Compound  Symmetry  Case  Theory  Remark  Result
silanol-terminated SiO2(101) in the α-cristobalite structure, αOH = 4.9 OH/nm² (single silanols only)  -  reaction O-Hf(OEt)3* + H2O → O-Hf(OH)(OEt)2* + EtOH (co-reactant's ligand exchange; following O-H* + Hf(OEt)4 → O-Hf(OEt)3* + EtOH; the grafted Hf is bonded to one O and one OH of the surface), in-plane supercell area 1.63 nm²  rev-vdW-DF2//r²SCAN+rVV10  r2SCAN+rVV10 missed its lab check on barriers  transition-state energy relative to the adsorbed state 0.32 eV; transition-state energy relative to the separated reactants -0.47 eV; reverse activation barrier measured from the adsorbed final state 0.16 eV; max(Ej − Ei) over all states i and later states j of the reaction path, including the desorbed state 1.21 eV
vacancy-compensated Sr-doped HfO2 (monoclinic, P21/c) with 6.25% Sr on cation sites and 3.12% vacancies on O sites  -  polar-phase (001) in-plane lattice, ε∥ = 0%, this phase in its lowest-energy epitaxial orientation, single quasirandom Hf30Sr2O62 supercell  r2SCAN  not checked against measurements  short lattice constant of the pseudocubic cell 5.036 angstrom; intermediate edge length of the pseudocubic cell 5.274 angstrom; longest pseudocubic lattice parameter 5.321 angstrom
a polycrystalline hcp Ru interconnect line with no liner  -  trench twice as deep as wide, 295 K, diffuse walls, grains as long as the conductor is wide  LAK + a Boltzmann-Landauer line model  not checked against measurements; some of the line model's inputs missed their lab checks; the functionals differ widely on the bulk resistivity; the grain boundaries' resistance may not be converged  resistance per unit length for a 8 nm wide trench 1720 Ω/μm; resistance per unit length for a 10 nm wide trench 965 Ω/μm; resistance per unit length for a 15 nm wide trench 346 Ω/μm; resistance per unit length for a 20 nm wide trench 172 Ω/μm; resistance per unit length for a 50 nm wide trench 20.9 Ω/μm
TiN (titanium nitride)  Fm-3m, #225  cleavage on the (311) plane, interlayer spacing 0.64 Å at the cut, N termination on one face and Ti on the other  r2SCAN  not checked against measurements; r2SCAN probably overstates the clean faces' magnetism  Griffith work of fracture after relaxation in a 1×1 in-plane cell (both fracture surfaces together) 5.30 J/m^2; unrelaxed work of separation (both surfaces combined) 6.85 J/m^2; σ_max of the rigid traction–separation curve 44.7 GPa; opening δ at σ_max 0.52 angstrom; rigid W_sep per broken bond 1.27 eV
isolated neutral Ti–Te atom pair  -  lowest electronic state identified  scalar-relativistic r²SCAN  -  HOMO energy at 1.2 Å -3.77 eV; HOMO energy at 1.3 Å -3.42 eV; HOMO energy at 1.4 Å -3.61 eV; HOMO energy at 1.5 Å -4.00 eV; HOMO energy at 1.6 Å -4.15 eV; HOMO energy at 1.8 Å -4.13 eV
amorphous In-Zn oxide (In:Zn = 1:3)  -  Zn atom (bonded to 4 O; 3.72 Å from the defect) at an O vacancy (charge 0; the missing O was bonded to 2 In and 2 Zn; nearest metals Zn at 1.6 Å, Zn at 1.8 Å, In at 1.9 Å, In at 2.8 Å and Zn at 2.9 Å)  r2SCAN  not checked against measurements; a learned potential made the glass; with the core hole its sign may differ  initial-state Zn 1s core-level binding energy shift relative to the Zn average in the defect-free film 0.35 eV; initial-state ΔBE(Zn 1s) vs. the same atom without the defect 0.04 eV
(100) HfF4 surface  -  reaction Hf(HCOO)3* + F* + HCOOH(g) → Hf(HCOO)4* + HF(g) at a top Hf atom (originally bonded to 6 F), 1.52 nm² slab cell  HSE06-D3(BJ)//r²SCAN+rVV10  not checked against measurements; a state may be metastable  ΔE_rxn for the ligand-uptake step 0.79 eV
amorphous InGaZnO4 (cooled at 3 K/ps)  -  O atom (bonded to 3 In and 1 Ga at 1.89 to 2.36 Å), defect-free, quenched sample 4  LAK on r²SCAN geometries  such values missed their lab check; a learned potential made the glass  ¹⁷O quadrupole coupling C_Q (eQV_zz/h) 1.75 MHz
Σ17(223)[1-10] STGB in rocksalt MgO  -  -  r2SCAN  -  radius of the largest interstitial hole, to the nearest nucleus 2.05 angstrom
gaseous [InCl2(OtBu)]2  -  -  PBE0-D3(BJ)  -  In-Cl bond length (central atom to ligand) 2.317 angstrom; In-O bond length (central atom to ligand) 2.102 angstrom; IAO atomic charge at the In centre 1.08 e; QTAIM charge on the central In 1.78 e; through-space distance between the two central atoms 3.291 angstrom
addition reaction MoO2Br2 + Si2H6 → MoO(SiH3O)(SiH3)Br2 in the gas phase  -  -  transition-state theory with Eckart tunneling on PBE0-D3(BJ)//ωB97X-D3(BJ)  not checked against measurements; may be far slower at low pressure  log10(k∞/cm³ molecule⁻¹ s⁻¹) at 100 °C -33.3; log10(k∞/cm³ molecule⁻¹ s⁻¹) at 200 °C -29.4; log10(k∞/cm³ molecule⁻¹ s⁻¹) at 300 °C -26.9; log10(k∞/cm³ molecule⁻¹ s⁻¹) at 400 °C -25.1
amorphous Al2O3 layer between (110)-oriented tungsten electrodes with an additional 6.2 oxygen atoms per square nanometre  -  W atom (bonded to 2 O at 2.02 to 2.20 Å and 7 W at 2.61 to 3.27 Å; in the electrode's outer plane) in a stack  r²SCAN ΔSCF  atoms' shifts narrowly missed their lab check; one small model of the interface; the stack has a lower, rebuilt form  EB(W 4f7/2) relative to EF, calibrated to one measured peak 31.48 eV; ΔBE (W 4f, vs. electrode-interior mean) 0.37 eV
TiPdSi  Pnma  r2SCAN structure, axes b < a < c  HSE06  -  ballistic conductance per unit area across the (111) plane 0.0616 ×10¹⁵ S/m²
the reaction SiN* → N* + Si* on Ni/Si-terminated NiSi(111)  -  -  harmonic transition-state theory on rev-vdW-DF2  this method missed its lab check on barriers; a lower minimum than the products' lies just after the saddle  common logarithm of the rate constant of the back reaction in s⁻¹ per site, at 300 °C and unit coverages 3.2
baddeleyite-type hafnium oxide  -  Ni at an interstitial site (Ni_{i}), under the most favourable growth conditions for the dopant, Δμ_Ni = 0 eV relative to the elemental phase  r²SCAN with HSE06 band edges  a lower state may be missing; an unsure finite-size correction; not checked against measurements  defect formation energy ΔHD,q (q = +4, EF = EV) -3.37 eV
polar orthorhombic (Pca21) Hf0.5Zr0.5O2 with Te on 3.12% of the cation sites  -  stress-free, one quasi-random Zr16Hf15TeO64 cell  r²SCAN+rVV10  -  effective coordination number around O 3.4; average bond length lav of O 2.138 angstrom